Calculated properties

Sc$_2$V$_2$C$_3$ (20-1) surface in C2/m, monoclinic | r2SCAN+rVV10 | work function 3.10 eV
Ca$_{16}$AgSi$_7$O$_{32}$ in Cm, monoclinic | r²SCAN (remark: the magnetic order is undecided) | net moment 0.05 μB per atom